Computed values

Task: estimate the DFT (r2SCAN) result for Ba<sub>2</sub>(O<sub>2</sub>)F<sub>2</sub> in C2/m.
Answer: ρ 5.29 g/cm3, energy relative to competing phases 18 meV per atom and cohesive energy E<sub>c</sub> 5.04 eV per atom

Task: estimate the DFT (r2SCAN) result for Bi12SnO20 in I23.
Answer: ρ 9.06 g/cm3 and cohesive energy E<sub>c</sub> 3.98 eV per atom

Task: estimate the DFT (r2SCAN) result for Ti<sub>2</sub>CuGa in P4/mmm.
Answer: ρ 6.37 g/cm3, energy relative to competing phases 28 meV per atom, cohesive energy E<sub>c</sub> 4.37 eV per atom and DOS at the Fermi level 0.51 per eV per atom

Q: What does DFT (r2SCAN) give for CrIr<sub>3</sub> in Pm-3m?
A: The ρ is 18.93 g/cm3, the energy relative to competing phases is -38 meV per atom, the cohesive energy E<sub>c</sub> is 6.46 eV per atom and the DOS at the Fermi level is 0.70 per eV per atom.

Measurements on Sr2SiO4 (Pnma) find a density of 4.5 g/cm³ (orthorhombic, 298 K).
Q: What does DFT (r2SCAN) give for α'-Sr<sub>2</sub>SiO<sub>4</sub> in Pnma?
A: The ρ is 4.56 g/cm3, the energy relative to competing phases is 6 meV per atom and the cohesive energy E<sub>c</sub> is 6.09 eV per atom.

Task: estimate the optB86b-vdW result for Ba<sub>2</sub>Tl in I4/mmm.
Answer: ρ 5.90 g/cm3, energy relative to competing phases 9 meV per atom and DOS at the Fermi level 0.66 per eV per atom

Q: What does rev-vdW-DF2 give for Pd<sub>2</sub>S<sub>3</sub> in Pmmn?
A: The ρ is 4.82 g/cm3 and the energy relative to competing phases is 74 meV per atom.

Task: estimate the DFT (r2SCAN) result for Mg<sub>2</sub>Mn<sub>3</sub>O<sub>7</sub> in P-1.
Answer: ρ 4.27 g/cm3, energy relative to competing phases 46 meV per atom and cohesive energy E<sub>c</sub> 5.10 eV per atom

Task: estimate the DFT (r2SCAN) result for Sc<sub>3</sub>CuSi<sub>3</sub> in C2/m.
Answer: ρ 3.95 g/cm3, energy relative to competing phases 13 meV per atom, cohesive energy E<sub>c</sub> 5.06 eV per atom and DOS at the Fermi level 0.46 per eV per atom

Task: estimate the DFT (r2SCAN) result for cubic pyrochlore Sc<sub>2</sub>Ge<sub>2</sub>O<sub>7</sub>.
Answer: ρ 5.20 g/cm3, energy relative to competing phases -8 meV per atom and cohesive energy E<sub>c</sub> 6.02 eV per atom

Q: What does r2SCAN+rVV10 give for AgIn<sub>3</sub>Sb<sub>2</sub>Te<sub>2</sub> in P-4m2?
A: The ρ is 5.79 g/cm3, the energy relative to competing phases is 12 meV per atom and the cohesive energy E<sub>c</sub> is 2.97 eV per atom.

Task: estimate the r2SCAN+U result for CaFe2O4-type NaMn<sub>2</sub>O<sub>4</sub>.
Answer: ρ 4.61 g/cm3 and energy relative to competing phases -19 meV per atom

Task: estimate the DFT (r2SCAN) result for Heusler Au<sub>2</sub>ZrIn (NM calculation).
Answer: ρ 12.84 g/cm3, cohesive energy E<sub>c</sub> 4.26 eV per atom and DOS at the Fermi level 0.307 per eV per atom

Q: What does r2SCAN+rVV10 give for Rb4H4Te2O10·10H2O in P-1?
A: The ρ is 3.04 g/cm3, the energy relative to competing phases is -15 meV per atom and the cohesive energy E<sub>c</sub> is 3.67 eV per atom.

Q: What does DFT-PBEsol give for Li<sub>6</sub>OsN<sub>4</sub> in P4<sub>2</sub>/nmc?
A: The ρ is 4.52 g/cm3, the energy relative to competing phases is -38 meV per atom and the DOS at the Fermi level is 0.15 per eV per atom.

Task: estimate the r2SCAN+U result for Mn<sub>2</sub>O(PO<sub>4</sub>) in C2/c.
Answer: ρ 3.97 g/cm3 and energy relative to competing phases 21 meV per atom

Task: estimate the r2SCAN+rVV10 result for Ba<sub>2</sub>MgH<sub>6</sub> in P-3m1.
Answer: ρ 4.05 g/cm3, energy relative to competing phases -28 meV per atom and cohesive energy E<sub>c</sub> 2.85 eV per atom

Q: What does DFT (r2SCAN) give for Na<sub>2</sub>BeCl<sub>4</sub> in Pnma?
A: The ρ is 2.00 g/cm3, the energy relative to competing phases is -20 meV per atom and the cohesive energy E<sub>c</sub> is 3.52 eV per atom.

In experiments on Bi4Te3 (R-3m), the density is 8.45 g/cm³ (pilsenite).
Q: What does rev-vdW-DF2 give for pilsenite (Bi<sub>4</sub>Te<sub>3</sub>)?
A: The ρ is 8.31 g/cm3, the energy relative to competing phases is -10 meV per atom and the DOS at the Fermi level is 0.02 per eV per atom.

Task: estimate the DFT (r2SCAN) result for KCaP in P4/nmm.
Answer: ρ 1.95 g/cm3, energy relative to competing phases -71 meV per atom and cohesive energy E<sub>c</sub> 3.08 eV per atom

Q: What does DFT (r2SCAN) give for V<sub>3</sub>GaN in Cmcm (NM calculation)?
A: The ρ is 6.68 g/cm3, the cohesive energy E<sub>c</sub> is 5.10 eV per atom and the DOS at the Fermi level is 0.676 per eV per atom.

Task: estimate the r2SCAN+rVV10 result for chalcopyrite MgSnAs<sub>2</sub> in I-42d.
Answer: ρ 4.45 g/cm3, energy relative to competing phases -23 meV per atom and cohesive energy E<sub>c</sub> 3.24 eV per atom

When CuS2 (Pa-3) is measured, the density is 4.24 g/cm³ (pyrite type).
Q: What does DFT (r2SCAN) give for CuS2 in Pa-3?
A: The ρ is 4.38 g/cm3, the energy relative to competing phases is 10 meV per atom, the cohesive energy E<sub>c</sub> is 3.45 eV per atom and the DOS at the Fermi level is 0.48 per eV per atom.

Task: estimate the r2SCAN+rVV10 result for SrZn(CO<sub>3</sub>)<sub>2</sub> in R-3.
Answer: ρ 3.98 g/cm3, energy relative to competing phases 28 meV per atom and cohesive energy E<sub>c</sub> 5.65 eV per atom